First-principles data

* free pair of neutral iron and iridium atoms, lowest electronic state found, relative to the separate atoms: scalar-relativistic PBE0 (remark: not checked against measurements; lacks spin-orbit coupling, which matters here) energy relative to the separated atoms at R = 1.6 Å 4.108 eV, energy relative to the separated atoms at R = 1.8 Å -0.664 eV, energy relative to the separated atoms at R = 2 Å -2.214 eV
* heterostructure of SiO2 on 4H-SiC with (11-20) substrate orientation, Si atom (bonded to 4 C at 1.83 to 1.89 Å; 2.7 Å from the defect's centre; 5.0 Å into the 4H-SiC from the interface) at interstitial C (charge +2; 7.3 Å into the 4H-SiC from the interface) in a stack: HSE06 ΔSCF (remark: atoms' shifts narrowly missed their lab check; one small model of the interface; the frozen core made Si's shifts 12% too large in test molecules) ΔBE (Si 2p, same atom, with defect minus without) 1.30 eV